[r2SCAN meta-GGA] AlAs, Te–Si defect pair (Te_As–Si_Al), charge 0, C3v symmetry, local vibrational mode: the 3rd highest of 3, in a phonon gap: KE(defect Si)/KE(mode) = 0.59, fraction of the mode's kinetic energy on an As atom 2.41 Å from the defect's Si (largest fraction among 3 such atoms) = 0.07, fraction of the mode's kinetic energy on an As atom 2.41 Å from the defect's Si (2nd largest fraction among 3 such atoms) = 0.07, fraction of the mode's kinetic energy on an As atom 2.41 Å from the defect's Si (3rd largest fraction among 3 such atoms) = 0.07, angle between ⟨111⟩ and the displacement of the defect Si atom = 0 degrees
[DD-r2SCAN] zinc-blende InP in F-43m, In on P's site, net spin 0 μB at charge +4 and 1 μB at charge +3 (remark: one charge is never the lowest (negative U); such values missed their lab check): vertical emission energy for radiative capture of an electron by the defect in charge state +4 = 0.64 eV, E_opt (vertical), hole photoionization to the valence band from charge +4 = 0.84 eV
[DFT (PBEsol)] Mn-doped (11-24)[1-100] symmetric tilt grain boundary in hcp Ru, on Ru sites, solute coverage 3.1 atoms/nm²: moment on the Mn solute atom = 3.04 μ_B
[r2SCAN+rVV10] bare wurtzite ZnO(10-10), reaction NH3 → NH2* + H* (dissociative adsorption), lateral cell size 1.34 nm² (remark: this method missed its lab check on barriers): E_act (adsorbed reactants → TS) = 0.92 eV, saddle-point energy relative to the reactant asymptote = -0.57 eV, E_a (reverse) = 0.08 eV